Calculated properties

crystal  space group  method  result
orthorhombic HfVW  #74  r2SCAN  mean Bader charge (Hf) 1.29 e; mean Bader charge (V) 0.21 e; mean Bader charge (W) -1.50 e
rhombohedral TlIn₂GaF₆  #148  r2SCAN  mean Bader charge (Tl) 0.78 e; mean Bader charge (In) 0.95 e; mean Bader charge (Ga) 2.17 e; mean Bader charge (F) -0.81 e
CuTaF6  C2/m  r2SCAN+rVV10  mean Bader charge (Cu) 0.90 e; mean Bader charge (Ta) 3.26 e; mean Bader charge (F) -0.69 e
Na2Ag3Br8  C2/m  r2SCAN+rVV10  mean Bader charge (Na) 0.88 e; mean Bader charge (Ag) 0.65 e; mean Bader charge (Br) -0.46 e
monoclinic K₂U₂VSe₆  #12  r2SCAN+rVV10  mean Bader charge (K) 0.81 e; mean Bader charge (U) 1.93 e; mean Bader charge (V) 1.30 e; mean Bader charge (Se) -1.13 e
triclinic Tc₂O₃F₂  #2  r2SCAN  mean Bader charge (Tc) 2.17 e; mean Bader charge (O) -0.99 e; mean Bader charge (F) -0.68 e
hexagonal Ba₄RhCuZn₂  #187  r2SCAN+rVV10  mean Bader charge (Ba) 0.77 e; mean Bader charge (Rh) -1.33 e; mean Bader charge (Cu) -0.83 e; mean Bader charge (Zn) -0.46 e
ZnMnF6  P-31c  r2SCAN+U  mean Bader charge (Zn) 1.59 e; mean Bader charge (Mn) 2.29 e; mean Bader charge (F) -0.65 e
La3Mg3Pd2Pt  P-62m  r2SCAN  mean Bader charge (La) 1.30 e; mean Bader charge (Mg) 1.29 e; mean Bader charge (Pd) -2.18 e; mean Bader charge (Pt) -3.43 e
orthorhombic KHg₂InSe₄  #23  r2SCAN+rVV10  mean Bader charge (K) 0.84 e; mean Bader charge (Hg) 0.37 e; mean Bader charge (In) 1.13 e; mean Bader charge (Se) -0.68 e
orthorhombic Ca₃Au₅Zn₆  #59  r2SCAN  mean Bader charge (Ca) 1.44 e; mean Bader charge (Au) -1.11 e; mean Bader charge (Zn) 0.21 e
orthorhombic Sr₂NiCuGe₄  #38  r2SCAN  mean Bader charge (Sr) 1.37 e; mean Bader charge (Ni) -0.41 e; mean Bader charge (Cu) -0.30 e; mean Bader charge (Ge) -0.51 e
rhombohedral NaRa₃PdO₆  #167  r2SCAN  mean Bader charge (Na) 0.86 e; mean Bader charge (Ra) 1.59 e; mean Bader charge (Pd) 1.48 e; mean Bader charge (O) -1.19 e
monoclinic Y₂Pt₆Ga  #12  r2SCAN  mean Bader charge (Y) 1.86 e; mean Bader charge (Pt) -0.75 e; mean Bader charge (Ga) 0.76 e
Na2Ca3BiO6  C2/m  r2SCAN  mean Bader charge (Na) 0.86 e; mean Bader charge (Ca) 1.54 e; mean Bader charge (Bi) 2.01 e; mean Bader charge (O) -1.39 e
Ta2Mo3  R-3m  r2SCAN  mean Bader charge (Ta) 0.55 e; mean Bader charge (Mo) -0.37 e
hexagonal SrGaAsO  #186  r2SCAN  mean Bader charge (Sr) 1.56 e; mean Bader charge (Ga) 1.02 e; mean Bader charge (As) -1.15 e; mean Bader charge (O) -1.42 e
monoclinic BaNiN₃  #12  r2SCAN  mean Bader charge (Ba) 1.47 e; mean Bader charge (Ni) 0.62 e; mean Bader charge (N) -0.70 e
tetragonal Ti₅Ga₂Sn  #140  r2SCAN  mean Bader charge (Ti) 1.02 e; mean Bader charge (Ga) -1.58 e; mean Bader charge (Sn) -1.93 e
orthorhombic Ta₃WMo₈  #71  r2SCAN  mean Bader charge (Ta) 0.62 e; mean Bader charge (W) -0.26 e; mean Bader charge (Mo) -0.20 e
monoclinic In₇Bi₅  #8  r2SCAN+rVV10  mean Bader charge (In) 0.14 e; mean Bader charge (Bi) -0.19 e
Sr2Pd5P2  P4/mmm  r2SCAN  mean Bader charge (Sr) 1.35 e; mean Bader charge (Pd) -0.39 e; mean Bader charge (P) -0.37 e
triclinic C₂₂H₁₆N₂O  #1  r2SCAN+rVV10  mean Bader charge (C) 0.08 e; mean Bader charge (H) 0.06 e; mean Bader charge (O) -1.22 e; mean Bader charge (N) -0.81 e
monoclinic Rb₃CdF₆  #14  r2SCAN  mean Bader charge (Rb) 0.91 e; mean Bader charge (Cd) 1.63 e; mean Bader charge (F) -0.73 e